Cu2GaBS4 [I-4]; the RPA on the volume (on r2SCAN's orbitals); RPA equilibrium volume 16.20 Å^3/atom